{"formula": "LaNbAl4", "sg": "F-43m", "case": "using the ScNbAl4 cell parameters", "xc": "PBEsol+DMFT", "maximum long-time d-shell magnetic moment in the paramagnetic phase [Bohr magnetons]": 0.158, "largest instantaneous d-shell magnetic moment [Bohr magnetons]": 1.753, "QP mass enhancement": 1.097}